| formula | case | method | remark | lg(r_net / s⁻¹) per site, competing pathways excluded, T = 250 °C | lg(r_net / s⁻¹) per site, competing pathways excluded, T = 400 °C | lg(r_net / s⁻¹) per site, competing pathways excluded, T = 550 °C |
|---|---|---|---|---|---|---|
| amorphous SiO2 with 4.1 OH per nm² | reaction O-H* + MoCl5 → O-MoCl4* + HCl at a full inhibitor layer of trimethoxy(propyl)silane (bound by Si(nPr)(OMe)3 + H* → SiC5H13O2* + CH4O; 2.8 per nm²), less one molecule per cell,, 1.45 nm² cell, gas at 10 Pa | transition-state theory on r²SCAN+rVV10 | not checked against measurements; one patch of a glass that a learned potential made; the slab has a lower form; with estimated vibrations | 0.1 | -0.1 | -0.3 |
| OH- and NH-terminated β-Si3N4(0001) (6.0 OH/nm², 6.0 NH/nm²) | reaction O-H* + MoO2Cl2 → O-MoO2Cl* + HCl at a full inhibitor layer of (dimethylamino)trimethylsilane (bound by SiMe3(NMe2) + H* → SiC3H9* + C2H7N; 2.0 per nm²), 1.50 nm² cell, gas at 10 Pa | transition-state theory on rev-vdW-DF2//r²SCAN+rVV10 | not checked against measurements; from a constrained structure, not a true saddle; the slab has a lower form; with estimated vibrations | -10.0 | -7.9 | -6.4 |